Crystal & System & Theory & Remark & Result \\
\hline
gaseous NbF4(NEtMe) & name: (ethylmethylamido)tetrafluoroniobium & G0W0@ωB97X-D3(BJ)//ωB97X-D3(BJ) & not checked against measurements & electron binding energy of occupied level 1, numbered downward from the highest with degenerate levels taken together 10.3 eV; electron binding energy of occupied level 2, numbered downward from the highest with degenerate levels taken together 12.8 eV; electron binding energy of occupied level 3, numbered downward from the highest with degenerate levels taken together 13.6 eV; electron binding energy of occupied level 4, numbered downward from the highest with degenerate levels taken together 13.7 eV; electron binding energy of occupied level 5, numbered downward from the highest with degenerate levels taken together 14.1 eV; electron binding energy of occupied level 6, numbered downward from the highest with degenerate levels taken together 14.3 eV \\
gaseous MnCp(CO)(NH3) & name: ammine(carbonyl)(cyclopentadienyl)manganese & G0W0@ωB97X-D3(BJ)//ωB97X-D3(BJ) & not checked against measurements; a ground state's spin is unsure & electron binding energy of occupied level 1, numbered downward from the highest with degenerate levels taken together 5.8 eV; electron binding energy of occupied level 2, numbered downward from the highest with degenerate levels taken together 6.0 eV; electron binding energy of occupied level 3, numbered downward from the highest with degenerate levels taken together 6.5 eV; electron binding energy of occupied level 4, numbered downward from the highest with degenerate levels taken together 7.3 eV; electron binding energy of occupied level 5, numbered downward from the highest with degenerate levels taken together 7.6 eV; electron binding energy of occupied level 6, numbered downward from the highest with degenerate levels taken together 8.6 eV \\
gaseous B(SH) & name: (sulfanyl)boron & G0W0@ωB97X-D3(BJ)//ωB97X-D3(BJ) & - & electron binding energy of occupied level 1, numbered downward from the highest with degenerate levels taken together 9.4 eV; electron binding energy of occupied level 2, numbered downward from the highest with degenerate levels taken together 11.6 eV; electron binding energy of occupied level 3, numbered downward from the highest with degenerate levels taken together 14.7 eV; electron binding energy of occupied level 4, numbered downward from the highest with degenerate levels taken together 16.2 eV \\
gaseous SnBr3 & name: tin tribromide & G0W0@ωB97X-D3(BJ)//ωB97X-D3(BJ) & not checked against measurements & electron binding energy of occupied level 1, numbered downward from the highest with degenerate levels taken together 9.2 eV; electron binding energy of occupied level 2, numbered downward from the highest with degenerate levels taken together 11.0 eV; electron binding energy of occupied level 3, numbered downward from the highest with degenerate levels taken together 11.2 eV; electron binding energy of occupied level 4, numbered downward from the highest with degenerate levels taken together 11.4 eV; electron binding energy of occupied level 5, numbered downward from the highest with degenerate levels taken together 11.7 eV; electron binding energy of occupied level 6, numbered downward from the highest with degenerate levels taken together 12.1 eV \\
gaseous SiH2(NiPr2) & name: (diisopropylamido)dihydridosilicon & G0W0@ωB97X-D3(BJ)//ωB97X-D3(BJ) & not checked against measurements & electron binding energy of occupied level 1, numbered downward from the highest with degenerate levels taken together 7.1 eV; electron binding energy of occupied level 2, numbered downward from the highest with degenerate levels taken together 8.7 eV; electron binding energy of occupied level 3, numbered downward from the highest with degenerate levels taken together 9.6 eV; electron binding energy of occupied level 4, numbered downward from the highest with degenerate levels taken together 11.4 eV; electron binding energy of occupied level 5, numbered downward from the highest with degenerate levels taken together 11.9 eV; electron binding energy of occupied level 6, numbered downward from the highest with degenerate levels taken together 12.1 eV \\
gaseous CoH(CO)2 & name: dicarbonylhydridocobalt & G0W0@ωB97X-D3(BJ)//ωB97X-D3(BJ) & not checked against measurements & electron binding energy of occupied level 1, numbered downward from the highest with degenerate levels taken together 8.5 eV; electron binding energy of occupied level 2, numbered downward from the highest with degenerate levels taken together 8.6 eV; electron binding energy of occupied level 3, numbered downward from the highest with degenerate levels taken together 8.8 eV; electron binding energy of occupied level 4, numbered downward from the highest with degenerate levels taken together 9.8 eV; electron binding energy of occupied level 5, numbered downward from the highest with degenerate levels taken together 10.1 eV; electron binding energy of occupied level 6, numbered downward from the highest with degenerate levels taken together 10.3 eV \\
gaseous Nb(SH)3 & name: tris(sulfanyl)niobium & G0W0@ωB97X-D3(BJ)//ωB97X-D3(BJ) & not checked against measurements & electron binding energy of occupied level 1, numbered downward from the highest with degenerate levels taken together 8.0 eV; electron binding energy of occupied level 2, numbered downward from the highest with degenerate levels taken together 8.1 eV; electron binding energy of occupied level 3, numbered downward from the highest with degenerate levels taken together 9.7 eV; electron binding energy of occupied level 4, numbered downward from the highest with degenerate levels taken together 10.1 eV; electron binding energy of occupied level 5, numbered downward from the highest with degenerate levels taken together 10.5 eV; electron binding energy of occupied level 6, numbered downward from the highest with degenerate levels taken together 10.9 eV \\
gaseous CoCl2(tmeda) & name: dichloro(tetramethylethylenediamine)cobalt & G0W0@ωB97X-D3(BJ)//ωB97X-D3(BJ) & not checked against measurements & electron binding energy of occupied level 1, numbered downward from the highest with degenerate levels taken together 8.6 eV; electron binding energy of occupied level 2, numbered downward from the highest with degenerate levels taken together 9.1 eV; electron binding energy of occupied level 3, numbered downward from the highest with degenerate levels taken together 9.2 eV; electron binding energy of occupied level 4, numbered downward from the highest with degenerate levels taken together 9.4 eV; electron binding energy of occupied level 5, numbered downward from the highest with degenerate levels taken together 9.5 eV; electron binding energy of occupied level 6, numbered downward from the highest with degenerate levels taken together 9.9 eV \\
gaseous NBr2 & name: nitrogen dibromide & G0W0@ωB97X-D3(BJ)//ωB97X-D3(BJ) & not checked against measurements & electron binding energy of occupied level 1, numbered downward from the highest with degenerate levels taken together 10.0 eV; electron binding energy of occupied level 2, numbered downward from the highest with degenerate levels taken together 10.6 eV; electron binding energy of occupied level 3, numbered downward from the highest with degenerate levels taken together 10.9 eV; electron binding energy of occupied level 4, numbered downward from the highest with degenerate levels taken together 11.0 eV; electron binding energy of occupied level 5, numbered downward from the highest with degenerate levels taken together 11.7 eV; electron binding energy of occupied level 6, numbered downward from the highest with degenerate levels taken together 13.0 eV \\
gaseous InH3(PH3) & name: trihydrido(phosphine)indium & G0W0@ωB97X-D3(BJ)//ωB97X-D3(BJ) & - & electron binding energy of occupied level 1, numbered downward from the highest with degenerate levels taken together 10.0 eV \\
gaseous Sn(NCO)4 & name: tetrakis(isocyanato)tin & G0W0@ωB97X-D3(BJ)//ωB97X-D3(BJ) & - & electron binding energy of occupied level 1, numbered downward from the highest with degenerate levels taken together 11.9 eV \\
gaseous Ir(N2) & name: (dinitrogen)iridium & G0W0@ωB97X-D3(BJ)//ωB97X-D3(BJ) & not checked against measurements & electron binding energy of occupied level 1, numbered downward from the highest with degenerate levels taken together 7.8 eV; electron binding energy of occupied level 2, numbered downward from the highest with degenerate levels taken together 8.4 eV; electron binding energy of occupied level 3, numbered downward from the highest with degenerate levels taken together 8.6 eV; electron binding energy of occupied level 4, numbered downward from the highest with degenerate levels taken together 8.8 eV; electron binding energy of occupied level 5, numbered downward from the highest with degenerate levels taken together 9.3 eV; electron binding energy of occupied level 6, numbered downward from the highest with degenerate levels taken together 15.7 eV \\
gaseous Ga(PH3) & name: (phosphine)gallium & G0W0@ωB97X-D3(BJ)//ωB97X-D3(BJ) & not checked against measurements & electron binding energy of occupied level 1, numbered downward from the highest with degenerate levels taken together 5.5 eV; electron binding energy of occupied level 2, numbered downward from the highest with degenerate levels taken together 9.1 eV; electron binding energy of occupied level 3, numbered downward from the highest with degenerate levels taken together 9.5 eV; electron binding energy of occupied level 4, numbered downward from the highest with degenerate levels taken together 12.5 eV; electron binding energy of occupied level 5, numbered downward from the highest with degenerate levels taken together 13.0 eV; electron binding energy of occupied level 6, numbered downward from the highest with degenerate levels taken together 14.1 eV \\
gaseous CFClBr2 & name: dibromochlorofluoromethane & G0W0@ωB97X-D3(BJ)//ωB97X-D3(BJ) & - & electron binding energy of occupied level 1, numbered downward from the highest with degenerate levels taken together 10.8 eV; electron binding energy of occupied level 2, numbered downward from the highest with degenerate levels taken together 11.2 eV; electron binding energy of occupied level 3, numbered downward from the highest with degenerate levels taken together 11.5 eV; electron binding energy of occupied level 4, numbered downward from the highest with degenerate levels taken together 12.0 eV; electron binding energy of occupied level 5, numbered downward from the highest with degenerate levels taken together 12.3 eV; electron binding energy of occupied level 6, numbered downward from the highest with degenerate levels taken together 13.0 eV \\
gaseous Ga(MeCp)Me2 & name: dimethyl(methylcyclopentadienyl)gallium & G0W0@ωB97X-D3(BJ)//ωB97X-D3(BJ) & - & electron binding energy of occupied level 1, numbered downward from the highest with degenerate levels taken together 8.1 eV \\
gaseous Zr(NHMe)4 & name: tetrakis(methylamido)zirconium & G0W0@ωB97X-D3(BJ)//ωB97X-D3(BJ) & not checked against measurements & electron binding energy of occupied level 1, numbered downward from the highest with degenerate levels taken together 8.2 eV; electron binding energy of occupied level 2, numbered downward from the highest with degenerate levels taken together 8.8 eV; electron binding energy of occupied level 3, numbered downward from the highest with degenerate levels taken together 11.3 eV; electron binding energy of occupied level 4, numbered downward from the highest with degenerate levels taken together 13.6 eV; electron binding energy of occupied level 5, numbered downward from the highest with degenerate levels taken together 13.9 eV; electron binding energy of occupied level 6, numbered downward from the highest with degenerate levels taken together 14.4 eV \\